NbO8TaV2 in #47 | MACE-MPA-0 (machine-learned potential) | V/N 11.6 Å^3/atom
MnWSb2 in P-3m1 | LAK (remark: doubtful: the k-mesh, or the interpolation on it, may be too coarse) | N(E_F) 0.349 states/eV per atom | Fermi velocity averaged over the Fermi surface 6.517 10⁵ m/s | DOS spin polarization near E_F 7.98 %
MoFeB2 in Pmc21, +2% biaxial strain in the (100) plane | SevenNet-l3i5 (machine-learned potential) | V/N 9.6 Å^3/atom
Si2TaTi in #26 | PET-OMat-S (machine-learned potential) | V/N 15.1 Å^3/atom
Bi2Se in #164 | DFT-PBEsol (remark: doubtful) | density of states within about 0.4 eV of the Fermi energy 0.436 states/eV per atom
InBNSb in R3m, -1.5% uniaxial strain along [11-20] | DFT-PBEsol | density of states within about 0.2 eV of the Fermi energy 0.124 states/eV per atom | total energy per atom referenced to zero strain 1.787 meV per atom | σ (uniaxial, tension positive) -2.304 GPa
As2Co8Nd in #12 | DFT-PBE | lattice parameter along the a axis 10.92 Å | unit cell dimension b 3.780 Å | lattice constant c 8.908 Å | β angle of the conventional unit cell 126.4 degrees
GaInO7Zn4 in #194, -1.2% biaxial strain in the (0001) plane | DFT-PBE | theoretical smallest direct gap 0.931 eV